{"formula": "beta-Cu2P2O7", "sg": "C2/m", "case": "-0.5% biaxial strain in the (100) plane", "xc": "DFT (PBEsol)", "remark": "not the ground state", "density of states within about 0.4 eV of the Fermi level [states/eV per atom]": 0.178, "spin polarisation near the Fermi level [%]": -18.48, "largest spin moment on one atom [μB]": 0.602, "energy relative to the unstrained cell [meV/atom]": 0.447, "mean in-plane stress, positive in tension [GPa]": -0.933}
{"formula": "Cu1 K1 O1", "sg": "F-43m", "xc": "PW91", "remark": "without LO-TO splitting", "top optical phonon [cm⁻¹]": 273}
{"formula": "NbMoCo6", "sg": "P-6m2", "xc": "DFT-LDA", "remark": "doubtful", "net moment [μB per atom]": 0.00}
{"formula": "Ge3Si11", "sg": "R3m", "xc": "SevenNet-l3i5 (machine-learned potential)", "shear modulus (Hill average) [GPa]": 43.58, "Young's modulus (Hill average) [GPa]": 111.9, "elastic constant C11 [GPa]": 150.6, "elastic constant C12 [GPa]": 59.33, "elastic constant C13 [GPa]": 51.55, "elastic constant C33 [GPa]": 151.6}
{"formula": "F6 Mg2 Na1 Rb1", "sg": "P4/mmm", "xc": "PBE0@PBE", "theoretical band gap [eV]": 9.66}
{"formula": "Ga1 In1 Se1 Te1", "sg": "P3m1", "case": "applied [11-20]–[1-100] shear of +5.4%", "xc": "PET-OMat-S+D3(BJ) (machine-learned potential)", "energy relative to the unstrained cell [meV/atom]": 5.963, "shear stress [GPa]": 1.202}
{"formula": "Al1 Cl3", "sg": "C2/m", "case": "uniaxial strain ε = -1% along [010]", "xc": "PBE+D3(BJ)", "remark": "without LO-TO splitting", "top optical phonon [cm⁻¹]": 444}
{"formula": "ordered Mg0.25Zn0.75O", "sg": "P3m1", "case": "uniaxial strain ε = -1% along [0001]", "xc": "rigid-ion Morse (force field)", "energy relative to the unstrained cell [meV/atom]": 0.283, "uniaxial stress, positive in tension [GPa]": -0.745}
{"formula": "Sc4InAl2GaN8", "sg": "P2/m", "case": "-1% uniaxial strain along [010]", "xc": "PET-MAD-S 1.6+D3(BJ) (machine-learned potential)", "energy relative to the unstrained cell [meV/atom]": 1.501, "uniaxial stress, positive in tension [GPa]": -4.466}
{"formula": "C3 Ge3 Hf1 Pb5", "sg": "P3m1", "xc": "PET-OMat-S (machine-learned potential)", "lowest optical phonon at the zone centre (negative if imaginary) [cm⁻¹]": -45.67}
{"formula": "ordered Al0.5Ga0.5N", "sg": "R-3m", "xc": "DFT (PBEsol)", "theoretical band gap [eV]": 2.34}
{"formula": "La2 O6 Pb1 Zr1", "sg": "R-3", "xc": "DFT (PBEsol)", "hole mass (harmonic mean over directions) [m_e]": 0.872, "shear modulus (Hill average) [GPa]": 44.68, "Young's modulus (Hill average) [GPa]": 115.9, "elastic constant C11 [GPa]": 205.8, "elastic constant C12 [GPa]": 108.6}
{"formula": "Bi2FeNiO6", "sg": "R3", "xc": "r2SCAN meta-GGA", "net moment [μB per atom]": 0.20}
{"formula": "Mn2IrCoGe2", "sg": "P-6m2", "xc": "r2SCAN meta-GGA", "density of states within about 0.2 eV of the Fermi level [states/eV per atom]": 0.513, "spin polarisation near the Fermi level [%]": -26.03, "largest spin moment on one atom [μB]": 3.509}
{"formula": "Ge1 Pb1", "sg": "P63mc", "xc": "DFT (PBEsol)", "density of states within about 0.2 eV of the Fermi level [states/eV per atom]": 0.165}
{"formula": "CoRhPt2Cu2", "sg": "Pmm2", "xc": "DFT (PBE)", "density of states within about 0.2 eV of the Fermi level [states/eV per atom]": 1.154, "spin polarisation near the Fermi level [%]": -35.64, "largest spin moment on one atom [μB]": 1.901}